Simulation summary

* SiCl4 adsorbed on the bare (111) facet of Rh, molecularly adsorbed at 1.01 per nm²: rev-vdW-DF2 (remark: the same calculation in r2SCAN+rVV10 missed its lab check; at best metastable, as a reacted form is lower in r2SCAN+rVV10) binding energy to the surface (negative if bound) -0.54 eV
* OH adsorbed on hydroxylated bixbyite Y2O3(111), with 3.1 bridging OH per nm², molecularly adsorbed at 0.52 per nm²: HSE06-D3//r2SCAN+rVV10 (remark: not checked against measurements; the program warned about an electronic state; the gap nearly closes, so it's sensitive to the cell and method) binding energy to the surface (negative if bound) -1.15 eV